DFT results

Formula; Functional; Active surface dopant concentration Ns [10¹⁹ cm⁻³]
silicon with an initial P concentration of 6×10²⁰ cm⁻³ in the top 19 nm and 1×10¹⁸ cm⁻³ background B, after 0.01 s of diffusion at 1250 °C and 0.4 times the interstitial level; r2SCAN solubility by mass action in a pair-diffusion simulation; 30.4
layer of germanium 60 nm thick, doped with 2×10¹⁹ cm⁻³ gallium on a substrate with 1×10¹⁶ cm⁻³ arsenic and heat-treated at 750 °C for 0.15 s; VASP (LDA); 2.00
layer of germanium 60 nm thick, doped with 2×10¹⁹ cm⁻³ phosphorus on a substrate with 1×10¹⁶ cm⁻³ gallium and heat-treated at 633 °C for 21 s; VASP (r2SCAN) with the Fermi model; 1.93
60 nm P-doped Si (5.3×10²⁰ cm⁻³) on In-doped Si (1×10¹⁸ cm⁻³) after annealing at 1215 °C for 0.001 s; r2SCAN solubility by mass action in a pair-diffusion simulation; 29.9